First-principles data

Within HISS, AlB2AsPSb in Cm (remark: doubtful) is found to have a mean electron effective mass of 0.43 m_e.
Cu2InAlSe3S in P1 was studied in r²SCAN, where its mean electron effective mass equals 0.13 m_e.